## tetragonal Ca<sub>3</sub>Hg<sub>2</sub> (No. 127)
AM05 results
mean density of states in a window of roughly ±0.2 eV centred on E<sub>F</sub>: 0.749 states/eV per atom

## trigonal CdHgSTe (No. 156), +1% [0001] uniaxial strain, lateral dimensions fixed
r2SCAN+SOC results
E<sub>strain</sub>: 0.768 meV per atom
uniaxial stress (+ tensile, − compressive): 0.817 GPa

## cubic Ti<sub>5</sub>SiN<sub>8</sub> (No. 216), (001) in-plane biaxial strain of -1%
r2SCAN results
crystallographic density D<sub>x</sub>: 4.372 g cm⁻³
average nearest-neighbor distance: 1.899 Å
minimum distance from Ti to its nearest neighbors: 1.916 Å
maximum first-shell bond length around titanium: 2.107 Å
(001) out-of-plane strain: 0.901 %

## hexagonal RbPb<sub>2</sub>PBr<sub>2</sub> (No. 187), (0001) in-plane biaxial strain of +1%
r2SCAN results
average volume per atom: 33.1 Å3/atom

## GeSe, sheet, +1.5% biaxial strain in its plane
PBE results
E<sub>strain</sub>: 2.913 meV per atom
mean in-plane stress (σ<sub>xx</sub> + σ<sub>yy</sub>)/2 (negative in compression): 0.669 N/m

## tetragonal PbTi<sub>2</sub>SnO<sub>6</sub> (No. 99)
r2SCAN results
average volume per atom: 13.3 Å3/atom

## trigonal Sn<sub>4</sub>Si<sub>4</sub>C<sub>5</sub>Ge<sub>3</sub> (No. 156), (0001) in-plane biaxial strain of +2.4%
LDA results
mean density of states in a window of roughly ±0.4 eV centred on E<sub>F</sub>: 0.166 states/eV per atom

## hexagonal Ti<sub>3</sub>B<sub>2</sub>Si (No. 194)
PBE results
crystallographic density D<sub>x</sub>: 4.067 g cm⁻³
average nearest-neighbor distance: 2.299 Å
cell parameter a: 3.146 Å
unit-cell parameter c: 18.42 Å
avg. NN distance at the B site (6 neighbors): 2.235 Å

## hcp Ru (P63/mmc)
SCAN results
mean density of states in a window of roughly ±0.2 eV centred on E<sub>F</sub>: 0.747 states/eV per atom

## tin(IV) oxide, sheet, uniaxial ΔL/L<sub>0</sub> = -1% along the in-plane direction orthogonal to a shortest lattice vector
PBEsol results
remark: doubtful
directional harmonic mean hole mass ⟨1/m<sub>h</sub>*⟩⁻¹: 3.615 m_e

## tetragonal YSc<sub>2</sub>GaN<sub>4</sub> (No. 99)
PBE results
calculated E<sub>g</sub> (direct): 0.486 eV

## orthorhombic Al<sub>4</sub>P<sub>2</sub>AsSb (No. 25), [100] axis strained uniaxially by +1.5%
PBE results
maximum first-shell bond length around aluminum: 2.641 Å
average lateral strain: -0.369 %